Computed values

| Compound | Case | Functional | Shortest bond from adsorbate Ta to surface Ni [Å] |
|---|---|---|---|
| TaCl$_{5}$ adsorbed at the bare (110) facet of NiAl | coverage 1.08 per nm², intact | rev-vdW-DF2 | 2.44 |